Simulation summary

## ordered W0.75Mo0.25O3 (P4, No. 75), -1% biaxial strain in the (100) plane
PET-OMat-S (machine-learned potential) results
V/N: 14.0 Å³/atom

## ZnSiN2 (zinc silicon nitride) (P21/c, No. 14)
LDA results
V/N: 10.6 Å³/atom

## GeYSbSe4 (I-4m2, No. 119)
PET-OMat-S (machine-learned potential) results
V/N: 26.9 Å³/atom

## MnZnO2 (Pmc21, No. 26), -3% biaxial strain in the (001) plane
PBE results
V/N: 12.6 Å³/atom

## ordered Sc0.5In0.5N (R-3m, No. 166)
TPSS results
V/N: 12.2 Å³/atom

## Sc4In3N7 (R3m)
vdW-DF results
V/N: 12.6 Å³/atom

## ordered W0.75Mo0.25Se2 (P-6m2, No. 187), -2% biaxial strain in the (0001) plane
MACE-MPA-0+D3(BJ) (machine-learned potential) results
V/N: 19.9 Å³/atom

## MgCu6Zn (P4/mmm), -0.8% biaxial strain in the (110) plane
CHGNet 0.3.0 (machine-learned potential) results
V/N: 12.8 Å³/atom